With r2SCAN+rVV10, we obtain for CsSnTaS5 (space group P1) a volume per atom of 27.6 Å³ per atom.